Simulation summary

- Ba4AgIn in P4/mmm, tetragonal: PET-OMat-S (machine-learned potential) modulus of rigidity (Hill average) 6.50 GPa, modulus of elasticity (Hill average) 16.82 GPa, C11 23.98 GPa, C12 12.80 GPa, C13 8.79 GPa, C33 16.79 GPa